Calculated properties

An O atom (bonded to 2 In and 1 Ga at 1.85 to 2.14 Å) (the higher in coupling of 2 such) in a-InGaZnO4 cooled at a rate of 270 × 10¹² K/s (defect-free, melt-quenched sample 5) was studied in r²SCAN (remark: such values missed their lab check; a learned potential made the glass), where its ¹⁷O quadrupole coupling constant (C_Q) equals 5.22 MHz and its EFG asymmetry parameter η equals 0.70.